HfO4Zr (space group Pc), Pt_{Hf} center, ferroelectric orthorhombic phase with alternating (001) planes of Hf and Zr, q = -4 / r2SCAN (remark: such values missed their lab check, which had only other elements) / initial-state Zr 3d binding-energy shift from the perfect crystal (one atom 3.0 Å from the defect's centre) -0.92 eV / initial-state Zr 3d binding-energy shift from the perfect crystal (one atom 3.3 Å from the defect's centre) -0.51 eV / initial-state Zr 3d binding-energy shift from the perfect crystal (one atom 3.9 Å from the defect's centre) -0.63 eV
baddeleyite (O2Zr), Cu_{Zr} center, defect charge of -1 / r2SCAN (remark: such values missed their lab check, which had only other elements; the ground state's spin is unsure) / initial-state Zr 3d binding-energy shift from the perfect crystal (one atom 4.1 Å from the defect's centre, the higher in value of 2 sorts there) -0.34 eV